Formula & Space group & System & Theory & Remark & Result & measured \\
\hline
wurtzite CdSe & P63mc & - & PBE+D3 & without LO-TO splitting & top zone-centre optical mode 194 cm⁻¹ & - \\
PtS$_2$ & - & freestanding sheet, biaxial in-plane strain ε = +4% & DFT-PBE & - & computed bandgap 1.47 eV & - \\
monoclinic MoO$_6$W & P2$_1$ & - & WC & - & formation enthalpy -2.19 eV per atom & - \\
monoclinic Mo$_2$NbS$_8$W & Cm & ε = +2.4% along [010], all other strain components zero & GFN1-xTB (tight binding) & - & computed bandgap 0.00 eV & - \\
orthorhombic Hf$_2$O$_6$PbSr & Pmm2 & - & MACE-MPA-0 (machine-learned potential) & - & min. optical phonon freq. at Γ (imag. as negative) -102.0 cm⁻¹ & - \\
trigonal Cu$_2$GaInO$_4$ & P-3m1 & - & DFT-PBEsol & - & arithmetic mean of the Voigt and Reuss shear moduli 43.60 GPa; polycrystalline Young's modulus (Hill) 118.9 GPa; elastic constant C$_{11}$ 188.2 GPa; elastic constant C$_{12}$ 86.26 GPa; elastic constant C$_{13}$ 110.6 GPa & - \\
rhombohedral BaFe$_2$HfO$_6$ & R3 & under biaxial strain of -3.6% in the (0001) plane & DFT-PBEsol & - & unit-cell edge length a 5.221 angstrom; cell length c 14.73 angstrom; density ρ 7.499 g/cc; mean nearest-neighbour distance 2.003 angstrom; d$_{min}$(Ba–first shell) 2.568 angstrom; longest Ba bond length in the first coordination shell 2.734 angstrom & - \\
cubic O$_3$SrTi & Pm-3m & pressure: 6 GPa & PW91 & - & computed direct gap E$_g$,dir 2.241 eV & O3SrTi (cubic perovskite, Pm-3m) at ambient pressure: smallest direct gap = 3.75 eV \\